Relaxed structures from a DFT study of interstitial S at the 1/2⟨111⟩ edge dislocation in W (Im-3m)

They can include metastable forms and reference structures, such as a clean host or a free molecule. Learned potentials proposed many of the starting structures, and made any amorphous part.

The defect in the dipole's cell (SW609), relaxed in PBEsol with the first 432 atoms held:
610
Lattice="39.8148 0 0 0.4843 31.2347 -2.5757 0 0 7.7272" pbc="T T T"
W 19.298 15.622 -1.289
W 0.711 15.689 -1.291
W 3.355 15.82 -1.294
W 16.659 15.759 -1.286
W 6.01 15.929 -1.294
W 14.012 15.882 -1.284
W 8.679 15.984 -1.291
W 11.351 15.967 -1.287
W 0.592 20.234 -1.29
W 3.272 20.339 -1.292
W 16.762 20.297 -1.286
W 5.967 20.417 -1.292
W 11.377 20.444 -1.288
W 14.076 20.389 -1.286
W 8.672 20.455 -1.29
W 0.388 24.712 -1.285
W 3.152 24.807 -1.289
W 16.925 24.777 -1.291
W 5.909 24.88 -1.291
W 8.663 24.918 -1.29
W 11.415 24.911 -1.289
W 14.168 24.861 -1.289
W 40.011 29.091 -1.287
W 3.028 29.21 -1.289
W 17.08 29.177 -1.29
W 5.849 29.31 -1.29
W 14.257 29.289 -1.29
W 8.653 29.368 -1.291
W 11.45 29.361 -1.29
W 5.374 9.097 -0.057
W 7.901 9.272 -0.063
W 0.574 0.068 -0.001
W 17.627 0.074 -0.002
W 3.426 0.197 -0.001
W 14.772 0.211 -0.003
W 6.273 0.311 -0.003
W 11.928 0.324 0
W 9.102 0.365 -0.002
W 26.237 4.12 -0.001
W 29.012 4.095 0
W 31.789 4.123 0.001
W 23.455 4.192 0
W 34.573 4.195 0
W 20.657 4.295 0.002
W 37.372 4.295 -0.003
W 0.37 4.408 -0.006
W 17.84 4.415 0.005
W 3.21 4.536 -0.01
W 14.991 4.553 0.006
W 6.105 4.687 -0.01
W 12.079 4.715 -0.001
W 9.093 4.819 0
W 23.569 8.638 -0.002
W 26.292 8.576 -0.002
W 29.019 8.553 -0.001
W 31.748 8.574 0.001
W 34.474 8.634 0.002
W 20.855 8.729 0.001
W 37.193 8.722 -0.002
W 18.154 8.838 0.008
W 39.901 8.827 -0.008
W 2.76 8.949 -0.023
W 15.489 8.968 0.026
W 10.375 9.293 0.041
W 29.024 13.022 -0.001
W 31.713 13.048 0.002
W 23.664 13.137 -0.005
W 26.338 13.055 -0.004
W 34.39 13.124 0.003
W 37.052 13.234 0.002
W 21.007 13.252 -0.003
W 18.364 13.384 -0.001
W 39.701 13.363 0
W 2.523 13.502 -0.004
W 15.731 13.528 0.002
W 5.157 13.643 -0.005
W 7.801 13.742 -0.004
W 13.098 13.666 0.002
W 10.452 13.753 0
W 18.472 17.949 0.001
W 39.592 17.923 -0.003
W 2.43 18.047 -0.005
W 5.097 18.148 -0.005
W 15.82 18.071 0.002
W 7.779 18.21 -0.003
W 10.468 18.217 0
W 13.151 18.166 0.002
W 2.308 22.552 -0.002
W 5.031 22.632 -0.004
W 15.933 22.578 -0.001
W 7.758 22.681 -0.003
W 10.486 22.687 -0.001
W 13.212 22.651 0
W 2.158 26.983 0
W 16.072 27.02 -0.002
W 4.952 27.076 -0.002
W 7.733 27.134 -0.003
W 10.508 27.145 -0.002
W 13.285 27.104 -0.001
W 38.972 31.217 -0.001
W 12.895 9.13 0.063
W 7.845 6.914 1.249
W 22.458 2.027 1.288
W 36.509 2.071 1.286
W 19.623 2.152 1.289
W 39.346 2.193 1.285
W 2.385 2.325 1.284
W 16.77 2.29 1.288
W 13.895 2.44 1.286
W 5.261 2.468 1.286
W 8.141 2.579 1.282
W 11.014 2.568 1.288
W 28.098 6.325 1.287
W 30.85 6.332 1.288
W 22.591 6.436 1.289
W 25.346 6.362 1.287
W 33.605 6.383 1.288
W 19.829 6.534 1.292
W 36.365 6.465 1.286
W 17.058 6.646 1.3
W 39.13 6.564 1.281
W 2.091 6.674 1.271
W 4.908 6.789 1.259
W 14.248 6.765 1.31
W 11.331 6.902 1.325
W 25.418 10.831 1.284
W 28.12 10.79 1.286
W 30.826 10.796 1.288
W 33.528 10.847 1.29
W 22.728 10.913 1.284
W 36.219 10.936 1.29
W 20.054 11.022 1.287
W 38.894 11.047 1.287
W 17.401 11.149 1.293
W 1.731 11.175 1.279
W 4.355 11.326 1.27
W 14.775 11.3 1.302
W 6.958 11.479 1.267
W 9.565 11.543 1.288
W 12.173 11.461 1.306
W 36.124 15.464 1.291
W 20.178 15.576 1.285
W 38.766 15.598 1.287
W 1.592 15.734 1.284
W 17.539 15.714 1.289
W 14.896 15.844 1.292
W 4.239 15.86 1.281
W 12.24 15.945 1.29
W 6.899 15.955 1.283
W 9.57 15.986 1.287
W 1.483 20.271 1.284
W 17.653 20.261 1.288
W 4.169 20.369 1.283
W 6.868 20.435 1.285
W 12.278 20.431 1.289
W 14.973 20.361 1.29
W 9.574 20.457 1.287
W 1.309 24.746 1.289
W 17.845 24.745 1.283
W 4.072 24.835 1.286
W 15.086 24.836 1.286
W 6.828 24.898 1.285
W 9.58 24.921 1.286
W 12.332 24.899 1.287
W 1.141 29.131 1.288
W 18.025 29.135 1.285
W 3.97 29.246 1.286
W 6.786 29.336 1.285
W 12.383 29.343 1.285
W 15.196 29.255 1.286
W 9.586 29.374 1.285
W 3.644 8.994 2.544
W 6.228 9.16 2.504
W 8.746 9.3 2.54
W 18.579 0.028 2.575
W 1.525 0.112 2.575
W 4.377 0.238 2.574
W 15.724 0.166 2.573
W 7.218 0.338 2.571
W 12.874 0.291 2.574
W 10.042 0.362 2.574
W 27.163 4.106 2.575
W 29.937 4.099 2.576
W 32.716 4.143 2.576
W 24.384 4.164 2.575
W 35.505 4.226 2.575
W 21.591 4.258 2.577
W 38.308 4.331 2.572
W 1.313 4.449 2.568
W 18.781 4.373 2.579
W 15.946 4.505 2.583
W 4.167 4.583 2.566
W 7.089 4.737 2.574
W 13.058 4.661 2.581
W 10.076 4.81 2.566
W 24.476 8.614 2.573
W 27.2 8.563 2.574
W 29.928 8.555 2.576
W 32.656 8.59 2.577
W 21.758 8.696 2.575
W 35.381 8.661 2.577
W 19.052 8.8 2.581
W 38.098 8.755 2.572
W 0.982 8.865 2.564
W 16.375 8.921 2.593
W 13.754 9.07 2.625
W 11.222 9.255 2.642
W 27.232 13.038 2.573
W 29.921 13.024 2.576
W 24.554 13.105 2.571
W 32.607 13.068 2.578
W 21.891 13.211 2.572
W 35.28 13.158 2.579
W 19.244 13.339 2.574
W 37.936 13.276 2.577
W 0.766 13.408 2.574
W 16.608 13.479 2.577
W 3.401 13.55 2.571
W 13.976 13.623 2.578
W 6.037 13.683 2.571
W 11.336 13.732 2.577
W 8.685 13.758 2.573
W 19.353 17.905 2.576
W 0.66 17.966 2.572
W 16.705 18.033 2.577
W 3.317 18.084 2.57
W 14.043 18.138 2.578
W 5.99 18.174 2.571
W 8.675 18.219 2.573
W 11.364 18.205 2.576
W 0.498 22.487 2.577
W 16.838 22.548 2.574
W 3.215 22.581 2.572
W 14.12 22.63 2.576
W 5.939 22.653 2.572
W 8.667 22.688 2.573
W 11.395 22.68 2.575
W 40.102 26.911 2.577
W 3.09 27.016 2.574
W 17.005 26.986 2.572
W 5.88 27.1 2.573
W 8.658 27.144 2.573
W 11.433 27.137 2.574
W 14.212 27.08 2.574
W 20.015 31.216 2.575
W 3.022 6.712 3.841
W 5.87 6.835 3.829
W 5.223 11.382 3.842
W 7.826 11.514 3.846
W 34.625 1.996 3.863
W 20.57 2.109 3.864
W 37.454 2.111 3.861
W 0.48 2.236 3.86
W 17.724 2.243 3.864
W 3.342 2.372 3.86
W 14.856 2.39 3.862
W 6.223 2.512 3.862
W 11.973 2.532 3.86
W 9.099 2.584 3.859
W 26.263 6.345 3.862
W 29.015 6.322 3.863
W 31.768 6.345 3.864
W 23.51 6.408 3.863
W 34.524 6.407 3.863
W 20.75 6.499 3.866
W 37.286 6.497 3.86
W 0.238 6.599 3.854
W 17.984 6.607 3.872
W 15.193 6.724 3.884
W 8.96 6.919 3.85
W 12.319 6.864 3.899
W 26.318 10.813 3.861
W 29.022 10.786 3.862
W 31.728 10.808 3.864
W 23.624 10.882 3.859
W 34.427 10.874 3.866
W 20.943 10.983 3.861
W 37.113 10.971 3.865
W 18.283 11.105 3.866
W 39.78 11.088 3.86
W 2.609 11.222 3.852
W 15.648 11.246 3.874
W 13.041 11.413 3.883
W 10.437 11.53 3.874
W 21.058 15.53 3.86
W 37.005 15.508 3.865
W 39.646 15.643 3.862
W 18.419 15.668 3.863
W 2.473 15.778 3.858
W 15.778 15.802 3.867
W 5.124 15.897 3.857
W 13.127 15.916 3.867
W 7.788 15.974 3.86
W 10.46 15.981 3.864
W 18.542 20.222 3.863
W 39.518 20.195 3.863
W 2.377 20.306 3.859
W 15.868 20.331 3.865
W 5.068 20.395 3.859
W 7.77 20.447 3.861
W 13.178 20.412 3.865
W 10.476 20.453 3.863
W 2.231 24.778 3.863
W 16.005 24.808 3.861
W 4.99 24.859 3.861
W 7.746 24.911 3.861
W 10.498 24.919 3.862
W 13.25 24.882 3.862
W 39.063 29.049 3.864
W 18.971 29.092 3.86
W 2.086 29.171 3.863
W 16.137 29.217 3.861
W 4.91 29.28 3.861
W 13.319 29.319 3.861
W 7.72 29.356 3.861
W 10.518 29.371 3.861
W 16.676 0.12 5.149
W 5.325 0.277 5.149
W 13.822 0.253 5.149
W 8.161 0.356 5.148
W 36.438 4.259 5.149
W 39.246 4.369 5.146
W 2.259 4.491 5.142
W 5.133 4.634 5.141
W 11.078 4.768 5.137
W 25.384 8.593 5.149
W 39.001 8.79 5.146
W 1.873 8.905 5.135
W 4.513 9.043 5.108
W 7.064 9.223 5.073
W 28.128 13.027 5.149
W 25.445 13.078 5.147
W 22.777 13.173 5.147
W 20.125 13.295 5.148
W 1.645 13.455 5.149
W 4.278 13.598 5.146
W 6.918 13.717 5.147
W 38.711 17.879 5.149
W 1.544 18.008 5.147
W 4.206 18.118 5.146
W 6.884 18.195 5.147
W 17.742 22.515 5.148
W 4.122 22.608 5.147
W 6.848 22.669 5.148
W 17.939 26.949 5.147
W 6.806 27.119 5.148
W 9.583 27.148 5.149
W 15.141 27.052 5.149
W 39.438 0.025 5.15
W 2.475 0.155 5.151
W 10.984 0.347 5.151
W 25.311 4.14 5.151
W 28.088 4.098 5.151
W 30.863 4.108 5.152
W 22.524 4.224 5.152
W 33.644 4.167 5.151
W 19.72 4.334 5.154
W 16.896 4.459 5.158
W 14.028 4.606 5.156
W 8.095 4.783 5.159
W 28.11 8.556 5.15
W 30.838 8.562 5.152
W 33.565 8.611 5.153
W 22.663 8.666 5.15
W 36.287 8.69 5.151
W 19.952 8.763 5.154
W 17.263 8.878 5.163
W 14.616 9.017 5.187
W 12.057 9.2 5.225
W 9.556 9.3 5.156
W 30.817 13.033 5.152
W 33.499 13.094 5.154
W 36.167 13.195 5.154
W 38.819 13.319 5.152
W 17.486 13.431 5.151
W 14.854 13.577 5.154
W 12.218 13.703 5.154
W 9.568 13.762 5.15
W 17.589 17.992 5.153
W 14.932 18.106 5.154
W 9.572 18.221 5.15
W 12.259 18.189 5.153
W 1.403 22.52 5.151
W 15.027 22.606 5.151
W 9.577 22.69 5.15
W 12.304 22.668 5.151
W 1.223 26.947 5.152
W 4.022 27.047 5.15
W 12.358 27.123 5.15
W 20.968 31.17 5.151
W 38.021 31.173 5.15
W 35.567 2.032 6.438
W 21.515 2.067 6.44
W 18.675 2.197 6.44
W 38.399 2.151 6.436
W 1.431 2.28 6.436
W 15.814 2.339 6.439
W 4.301 2.42 6.437
W 12.933 2.49 6.436
W 7.182 2.55 6.436
W 10.057 2.582 6.439
W 27.181 6.332 6.438
W 29.933 6.325 6.439
W 24.428 6.383 6.439
W 32.686 6.362 6.44
W 35.444 6.435 6.438
W 21.671 6.467 6.441
W 38.208 6.53 6.435
W 1.163 6.636 6.426
W 18.907 6.569 6.446
W 3.961 6.749 6.413
W 6.849 6.882 6.393
W 27.219 10.799 6.437
W 29.924 10.788 6.439
W 32.629 10.825 6.441
W 21.835 10.947 6.436
W 24.52 10.855 6.435
W 35.324 10.903 6.442
W 38.005 11.008 6.439
W 0.849 11.131 6.433
W 19.167 11.063 6.44
W 16.523 11.196 6.447
W 3.483 11.273 6.424
W 6.089 11.435 6.417
W 8.694 11.537 6.429
W 21.938 15.485 6.435
W 37.886 15.553 6.44
W 16.128 6.685 6.456
W 13.293 6.811 6.466
W 10.273 6.922 6.451
W 13.906 11.357 6.457
W 11.304 11.501 6.455
W 27.278 19.718 -1.293
W 29.899 19.694 -1.281
W 32.508 19.812 -1.287
W 24.672 19.876 -1.293
W 22.061 20.042 -1.287
W 35.121 19.966 -1.289
W 37.753 20.106 -1.29
W 19.423 20.177 -1.287
W 25.181 24.424 -1.295
W 34.684 24.493 -1.281
W 22.424 24.558 -1.29
W 37.458 24.606 -1.285
W 19.675 24.675 -1.291
W 28.54 28.646 -1.284
W 31.425 28.693 -1.299
W 25.648 28.764 -1.271
W 34.311 28.836 -1.299
W 22.767 28.914 -1.28
W 37.174 28.97 -1.29
W 19.914 29.052 -1.289
W 31.91 24.35 -1.244
W 27.882 24.247 -1.047
W 26.373 17.528 0.002
W 29.029 17.479 -0.002
W 31.681 17.524 0
W 34.319 17.645 -0.004
W 23.737 17.661 0
W 21.108 17.808 0.001
W 36.953 17.784 -0.002
W 29.032 21.933 0.008
W 26.51 22.014 -0.031
W 31.538 22.032 0.02
W 23.951 22.217 -0.012
W 34.104 22.191 0.006
W 36.74 22.333 0.001
W 21.313 22.361 -0.002
W 39.419 22.447 0
W 18.636 22.478 -0.002
W 30.548 26.457 -0.037
W 33.51 26.638 -0.002
W 24.523 26.651 0.012
W 21.676 26.793 0.001
W 36.359 26.76 -0.001
W 18.869 26.913 -0.003
W 39.174 26.876 0.001
W 27.612 30.893 0.002
W 30.435 30.881 0
W 24.77 30.997 0.006
W 33.273 30.972 -0.005
W 21.916 31.129 0.003
W 36.124 31.093 -0.005
W 27.467 26.517 0.074
W 29.737 24.324 1.223
W 25.278 1.925 1.289
W 28.079 1.869 1.289
W 30.873 1.886 1.288
W 33.684 1.966 1.287
W 25.467 15.323 1.284
W 28.136 15.259 1.287
W 30.808 15.268 1.288
W 33.474 15.345 1.291
W 22.817 15.438 1.285
W 28.15 19.695 1.281
W 30.771 19.734 1.293
W 25.542 19.819 1.283
W 33.379 19.858 1.288
W 22.936 19.99 1.288
W 35.998 20.013 1.286
W 20.306 20.135 1.289
W 38.636 20.149 1.285
W 26.162 24.364 1.298
W 32.828 24.402 1.272
W 23.353 24.517 1.283
W 35.621 24.53 1.286
W 20.591 24.637 1.287
W 38.375 24.643 1.289
W 29.498 28.648 1.294
W 26.607 28.726 1.311
W 32.388 28.746 1.27
W 23.725 28.866 1.298
W 35.272 28.887 1.282
W 20.862 29.008 1.289
W 38.122 29.012 1.287
W 27.358 21.968 2.522
W 31.561 26.536 2.53
W 27.258 17.503 2.574
W 29.915 17.483 2.575
W 24.616 17.616 2.578
W 32.562 17.559 2.572
W 35.197 17.689 2.574
W 21.986 17.761 2.576
W 37.832 17.83 2.573
W 29.861 21.929 2.571
W 32.401 22.062 2.583
W 24.818 22.162 2.558
W 34.984 22.238 2.578
W 22.202 22.318 2.57
W 19.533 22.441 2.574
W 37.632 22.371 2.575
W 28.525 26.427 2.568
W 25.494 26.598 2.588
W 34.474 26.679 2.566
W 22.622 26.751 2.576
W 37.302 26.801 2.575
W 19.804 26.874 2.574
W 28.554 30.873 2.58
W 31.378 30.902 2.576
W 25.72 30.955 2.584
W 34.222 31.01 2.57
W 22.869 31.083 2.581
W 37.075 31.136 2.572
W 27.048 24.311 3.835
W 31.211 24.267 3.757
W 26.214 1.9 3.866
W 29.01 1.866 3.866
W 31.807 1.907 3.863
W 23.399 1.992 3.865
W 26.355 15.294 3.861
W 29.027 15.255 3.862
W 31.699 15.288 3.865
W 23.699 15.396 3.859
W 34.358 15.381 3.866
W 29.028 19.685 3.853
W 26.414 19.774 3.858
W 31.643 19.766 3.874
W 23.808 19.94 3.863
W 34.25 19.913 3.864
W 21.186 20.088 3.864
W 36.873 20.061 3.862
W 33.839 24.443 3.858
W 24.266 24.474 3.856
W 21.507 24.599 3.86
W 36.552 24.568 3.869
W 18.757 24.71 3.861
W 39.293 24.678 3.865
W 27.577 28.658 3.875
W 30.46 28.65 3.867
W 24.686 28.814 3.877
W 33.349 28.784 3.853
W 36.222 28.928 3.859
W 21.815 28.963 3.866
S 29.186 23.999 4.755
W 28.141 17.483 5.149
W 30.797 17.5 5.149
W 33.44 17.601 5.15
W 36.075 17.737 5.15
W 25.661 22.105 5.128
W 23.074 22.269 5.143
W 20.425 22.401 5.149
W 32.543 26.566 5.14
W 20.741 26.835 5.15
W 32.323 30.932 5.148
W 35.172 31.051 5.145
W 25.494 17.57 5.15
W 22.861 17.711 5.151
W 20.229 17.856 5.153
W 28.179 21.881 5.151
W 30.71 21.952 5.165
W 33.252 22.144 5.163
W 35.861 22.287 5.155
W 38.524 22.41 5.153
W 29.508 26.395 5.159
W 26.452 26.541 5.18
W 23.566 26.705 5.154
W 35.419 26.721 5.154
W 38.24 26.84 5.153
W 26.669 30.916 5.155
W 29.494 30.867 5.152
W 23.82 31.038 5.158
W 27.147 1.88 6.442
W 29.941 1.873 6.44
W 32.745 1.933 6.439
W 24.34 1.957 6.442
W 27.245 15.273 6.438
W 29.917 15.257 6.44
W 32.586 15.313 6.441
W 24.582 15.357 6.435
W 35.241 15.421 6.442
